First-principles data

| crystal | system | method | D(E) averaged from about 0.2 eV below to about 0.2 eV above EF [states/eV per atom] |
|---|---|---|---|
| NbSeTe | sheet, constrained to the MoSeTe lattice | PBEsol | 1.508 |